DFT results

[DFT (r2SCAN)] CdZnSi₂O₆ in No. 15: conduction-band density of states effective mass = 0.41 m₀, smallest principal value of the conduction-band effective mass tensor = 0.36 m₀, electron effective mass in the heaviest direction = 0.46 m₀, energy of the next band above the CBM at the same k-point, relative to the CBM = 2.66 eV, valence-band DOS effective mass = 4.74 m₀, smallest principal effective mass of holes = 1.72 m₀
[DFT (r2SCAN)] mackinawite (FeS) in No. 129: conduction-band density of states effective mass = 3.535 m₀, smallest principal value of the conduction-band effective mass tensor = 1.525 m₀, electron effective mass in the heaviest direction = 2.905 m₀, energy of the next band above the CBM at the same k-point, relative to the CBM = 0.38 eV, valence-band DOS effective mass = 3.106 m₀, smallest principal effective mass of holes = 1.227 m₀
[DFT (r2SCAN)] La₂CoMnO₆ in No. 12: conduction-band density of states effective mass = 0.81 m₀, smallest principal value of the conduction-band effective mass tensor = 1.04 m₀, electron effective mass in the heaviest direction = 1.92 m₀, energy of the next band above the CBM at the same k-point, relative to the CBM = 0.91 eV, valence-band DOS effective mass = 5.14 m₀, smallest principal effective mass of holes = 3.74 m₀
[r²SCAN+D4] Hg₂AsI in No. 51: conduction-band density of states effective mass = 0.10 m₀, minimum energy separation to the next conduction band for states near the CBM = 0.87 eV, smallest principal value of the conduction-band effective mass tensor = 0.05 m₀, electron effective mass in the heaviest direction = 0.18 m₀, energy of the next band above the CBM at the same k-point, relative to the CBM = 0.98 eV, valence-band DOS effective mass = 2.67 m₀